PBEsol+DMFT gives hexagonal vanadium diboride a largest long-lived d-shell local moment in the paramagnetic state of 0.111 μB, a maximum short-time (τ = 0) d-shell moment of 1.762 μB and an effective mass enhancement of 1.186.
PBEsol+DMFT predicts that Cd(Al) (12-fold site) in Al₄CoMn₃ [#123] (1 out of 16) has a largest long-lived d-shell local moment in the paramagnetic state of 2.794 μB and a maximum short-time (τ = 0) d-shell moment of 3.129 μB.
PBEsol+DMFT predicts that Ga₂NV₃ [#213] has a largest long-lived d-shell local moment in the paramagnetic state of 0.235 μB and a maximum short-time (τ = 0) d-shell moment of 1.844 μB.
PBEsol+DMFT predicts that Co₁₁Cu₃ [#187] has a largest long-lived d-shell local moment in the paramagnetic state of 0.970 μB and a maximum short-time (τ = 0) d-shell moment of 1.622 μB.
PBEsol+DMFT predicts that C₄La₃Rh [#2] has a largest long-lived d-shell local moment in the paramagnetic state of 0.000 μB, a maximum short-time (τ = 0) d-shell moment of 1.228 μB and an effective mass enhancement of 1.007.
PBEsol+DMFT predicts that Sn(Hf) in CHfN₃Ti₃ [#221] (1 out of 4) has a largest long-lived d-shell local moment in the paramagnetic state of 0.118 μB and a maximum short-time (τ = 0) d-shell moment of 1.462 μB.
PBEsol+DMFT predicts that the (110) facet of Fe₂GeMn [#225] (4.0 Å thick film) has a largest long-lived d-shell local moment in the paramagnetic state of 3.804 μB and a maximum short-time (τ = 0) d-shell moment of 3.907 μB.
PBEsol+DMFT predicts that MnFeCo2 [P4/mmm] has a largest long-lived d-shell local moment in the paramagnetic state of 3.325 μB and a maximum short-time (τ = 0) d-shell moment of 3.534 μB.
PBEsol+DMFT predicts that the (100) facet of AsCo₂LaN [#63] (7.5 Å thick film) has a largest long-lived d-shell local moment in the paramagnetic state of 0.559 μB, a maximum short-time (τ = 0) d-shell moment of 1.576 μB and an effective mass enhancement of 1.789.
PBEsol+DMFT gives BaO₃RhSr [#12] a largest long-lived d-shell local moment in the paramagnetic state of 0.370 μB, a maximum short-time (τ = 0) d-shell moment of 1.249 μB and an effective mass enhancement of 1.666.
PBEsol+DMFT gives Ge₂NiPt₃ [#26] a largest long-lived d-shell local moment in the paramagnetic state of 0.083 μB, a maximum short-time (τ = 0) d-shell moment of 0.986 μB and an effective mass enhancement of 1.224.
PBEsol+DMFT predicts that CCr₂Si₂Y₂ [#12] has a largest long-lived d-shell local moment in the paramagnetic state of 0.300 μB, a maximum short-time (τ = 0) d-shell moment of 1.987 μB and an effective mass enhancement of 1.267.